## AlGaPSb (space group P3m1)
DFT (r2SCAN) results
remark: without LO-TO splitting
maximum zone-center phonon frequency (no LO-TO splitting): 379 cm^-1